DFT results

We ran SCAN+rVV10 on NiCuAl₄ in P3m1, No. 156 ((10-10)-plane biaxial strain: -3%) and found that its average DOS within approximately ±0.2 eV of the Fermi level is 0.311 states/eV per atom. We ran DFT (LDA) on TiVCr2N4 in Pmmm and found that its average DOS within approximately ±0.2 eV of the Fermi level is 0.586 states/eV per atom, its spin polarization around the Fermi energy is -1.79 % and its max. atomic spin moment m_s is 2.100 Bohr magnetons. When ZrCoSn in P-62m, No. 189 is calculated with DFT (LDA) (remark: doubtful: the average over energy may be far from the value at the Fermi level itself, and can even change the other way), the average DOS within approximately ±0.2 eV of the Fermi level is 0.354 states/eV per atom. When HfSn₂ in Cmcm, No. 63 is calculated with DFT-PBEsol, the average DOS within approximately ±0.2 eV of the Fermi level is 0.364 states/eV per atom. When WPd₄ in R-3m, No. 166 is calculated with OFR2, the average DOS within approximately ±0.2 eV of the Fermi level is 1.137 states/eV per atom. We ran optB88-vdW on tetragonal MnRh₂Sb and found that its average DOS within approximately ±0.2 eV of the Fermi level is 0.397 states/eV per atom, its Fermi-surface average of v_F is 5.039 10⁵ m/s, its spin polarization around the Fermi energy is 6.43 % and its max. atomic spin moment m_s is 3.671 Bohr magnetons. When NaCl-type gallium telluride is calculated with DFT (r2SCAN), the average DOS within approximately ±0.2 eV of the Fermi level is 0.384 states/eV per atom and the Fermi-surface average of v_F is 11.69 10⁵ m/s. When Y₃Pt₂Ni₃ in P-62m, No. 189 (same cell size and shape as Y₃Pt₂Au₃) is calculated with TPSS, the average DOS within approximately ±0.2 eV of the Fermi level is 0.797 states/eV per atom. When Nb₃Ru₄In in R-3m, No. 166 (+1.5% biaxial strain parallel to (0001), zero out-of-plane strain) is calculated with DFT (LDA), the average DOS within approximately ±0.2 eV of the Fermi level is 1.146 states/eV per atom. We ran GFN1-xTB (tight binding) on germanium carbide in P3m1, No. 156 ((0001)-plane biaxial strain: -1%) (remark: doubtful: it relaxed to a cell whose proportions differ from the given one's by over 8%) and found that its average DOS within approximately ±0.2 eV of the Fermi level is 0.210 states/eV per atom, its strain energy per atom is 3.134 meV/atom and its mean in-plane stress (negative in compression) is -3.786 GPa. When HfPd in P4/nmm, No. 129 (+3% biaxial strain parallel to (110), zero out-of-plane strain) is calculated with DFT (r2SCAN), the average DOS within approximately ±0.2 eV of the Fermi level is 0.872 states/eV per atom, the Fermi-surface average of v_F is 2.352 10⁵ m/s, the strain energy per atom is 32.75 meV/atom and the mean in-plane stress (negative in compression) is 8.689 GPa. When CrB-type VB in Cmcm (-3% uniaxial strain along [010]) is calculated with mBEEF, the average DOS within approximately ±0.2 eV of the Fermi level is 0.272 states/eV per atom, the Fermi-surface average of v_F is 3.864 10⁵ m/s, the strain energy per atom is 17.81 meV/atom and the stress along the uniaxial loading direction (positive for tension) is -22.07 GPa.